DFT results

additional Cl atom in a-TaN, in one cell, at the most stable site, with nearby atoms Ta 2.48, Ta 2.49, Ta 2.50, N 2.71, N 2.79, N 2.81, Ta 3.02 Å away, without zero-point energy by PBEsol on rescaled r²SCAN geometries (remark: not checked against measurements; a most stable site has a host atom moved to another place, and a lower one may have been missed; a learned potential made the glass) → solution energy at the most stable site (per atom, from Cl2 gas) -1.16 eV